Calculated properties

Q: What does r2SCAN+rVV10 with HSE06 band edges give for a bilayer with ZrSSe on top of PtTe2 (remark: unreliable, as it has next to no gap; this method failed a lab check: barrier for holes)?
A: The hole barrier from the lower sheet into the upper is 1.40 eV.